DFT results

| Formula | Space group | System | Theory | Formation enthalpy [eV] |
|---|---|---|---|---|
| L21 GaPd2Sc | - | neutral palladium vacancy defect, Pd-rich limit | r²SCAN | 1.1 |
| ErPd2Si | Pnma | neutral palladium vacancy defect, Pd-rich limit | r²SCAN | 2.2 |
| Nb5O9Sr2 | P4/mmm | neutral oxygen vacancy defect, Wyck. 2h, x/a = 0.5, y/b = 0.5, z/c = 0.16, O-rich chemical potentials | r²SCAN | 6.2 |
| AlB6BiO18Sr6 | R-3 | neutral boron vacancy defect, B-rich limit | r²SCAN | 8.7 |
| InLaOSe2 | Aem2 | neutral oxygen vacancy defect, O-rich limit | r²SCAN | 4.9 |
| CaS4Y2 | Pnma | neutral yttrium vacancy defect, Y-rich chemical potential, lattice site 4c, frac. coords. [0.35, 0.25, 0.3] | r²SCAN | 9.4 |
| La2MgMnO6 | R-3 | neutral manganese vacancy defect, Mn-rich limit | r²SCAN+U | 11.1 |
| Al11NO15 | P1 | neutral oxygen vacancy defect, Wyckoff position 1a at (0.04, 0.49, 0.23), O-rich limit | r²SCAN | 6.9 |